formula	symmetry	case	functional	remark	formation energy [eV]
MgZrPd	P31m	neutral Pd-on-Mg antisite, 27-atom cell, from the pure elements	r2SCAN+SOC	doubtful: it includes the strain energy of another functional's geometry	-0.8
Cu3K2RbAs2	R-3m, #166	v_{As}^{0} defect, pure-element reservoirs, 32-atom supercell	r2SCAN+rVV10	-	3.5
Ir2Y5Sb	Fmmm, #69	v_{Y}^{0} defect (3-fold site), pure-element reservoirs, 32-atom supercell	PET-MAD-S 1.6 (machine-learned potential)	-	2.7
ordered Hf0.75Zr0.25S0.5Se1.5	Cm, #8	v_{Se}^{0} defect (site 2 of 4), pure-element reservoirs, 36-atom supercell	rVV10	doubtful: it relaxed to a cell whose proportions differ from the given one's by over 8%	3.0
MoNb5C3N3	P3m1, #156	C_{N}^{0} defect (site 1 of 3), pure-element reservoirs, 48-atom supercell	PET-OMat-S (machine-learned potential)	-	1.4
AuMg2	Pnma, #62	Mg_{Au}^{0} defect, 24-atom simulation cell, Au-rich chemical potentials	HSE06 hybrid DFT	doubtful: it includes the strain energy of another functional's geometry	2.6
Hf4TiS4Se6	P3m1	neutral Hf vacancy (site 4 of 4), 45-atom cell, from the pure elements	mBEEF	doubtful: it includes the strain energy of another functional's geometry	7.9
Ba2Bi2O2Te3	C2/m	neutral Te vacancy (6-fold site), 27-atom cell, from the pure elements	DFT-LDA	doubtful: it includes the strain energy of another functional's geometry	2.0
W3CoB3	Cmcm	neutral Co vacancy, 42-atom cell, from the pure elements	r2SCAN meta-GGA	-	1.4
MoSiC2	P1, #1	Si_{Mo}^{0} defect (site 1 of 3), pure-element reservoirs, 24-atom supercell	OFR2	doubtful: it includes the strain energy of another functional's geometry	0.6
In2Zr9Sc	P4/mmm, #123	Sc_{In}^{0} defect, pure-element reservoirs, 24-atom supercell	DFT-LDA	doubtful: it includes the strain energy of another functional's geometry	1.3
Al2FeMn	I-4m2, #119	Fe_{Mn}^{0} defect, pure-element reservoirs, 36-atom supercell	r2SCAN meta-GGA	-	0.1
HgCd6Se7	R3m, #160	v_{Se}^{0} defect (site 4 of 7), pure-element reservoirs, 42-atom supercell	r2SCAN+SOC	doubtful: it includes the strain energy of another functional's geometry	3.1
Sn3SbBi3	P-1, #2	Bi_{i}^{0} defect, pure-element reservoirs, 28-atom supercell	BEEF-vdW	doubtful: it includes the strain energy of another functional's geometry	1.8
ordered Hf2In0.5Ga0.5	P4/mcc, #124	v_{In}^{0} defect, pure-element reservoirs, 24-atom supercell	HSE06 hybrid DFT	doubtful: it includes the strain energy of another functional's geometry	1.3
WNb4HfC4	P-1, #2	v_{C}^{0} defect (next to 2 Hf, 3 Nb and 1 W), pure-element reservoirs, 30-atom supercell	PET-OMat-S (machine-learned potential)	-	1.5